Computed values

Crystal, System, Theory, Remark, Surface energy [J/m2]
(112̄0)-oriented hexagonal hafnium diboride surface, 9.4 Å film, r²SCAN+rVV10, doubtful: it includes the strain energy of another functional's geometry, 4.09